Simulation summary

## ordered Mg$_{0.5}$Cd$_{0.5}$S [Pmn2$_1$, No. 31]
r2SCAN results
occupation n_4d per Cd atom: 10
barycentre of the filled part of the Cd 4d band referenced to the valence band edge E$_v$: -7.67 eV
occupation n_3p per S atom: 5.3
barycentre of the filled part of the S 3p band referenced to the valence band edge E$_v$: -1.89 eV

## Sc-Hf-Ni compound Sc$_3$HfNi$_2$ [Pmc2$_1$, No. 26]
r2SCAN results
⟨ε$_2$^inter⟩ (800–2500 nm): 28

## Ta-Nb-Ni compound Ta$_4$Nb$_3$Ni$_6$ [R$\bar{3}$m, No. 166]
r2SCAN results
rigidity modulus: 97.1 GPa
E-modulus: 254 GPa
Poisson's ratio: 0.31
ρ: 12.1 g/cm³
modulus of hydrostatic compression: 223 GPa
A^U: 0.13

## Tb-Al compound Tb$_3$Al$_2$ [P4$_2$/mnm, No. 136]
r2SCAN results
remark: metallic, and in good metals electrons carry most of the heat
Pugh's ratio B/G: 1.61
longitudinal sound velocity v$_L$: 4.06 km s⁻¹
transverse wave speed c$_T$: 2.37 km s⁻¹
mean sound speed: 2.63 km s⁻¹
Debye temp.: 264 K
minimum lattice thermal conductivity: 0.56 W m-1 K-1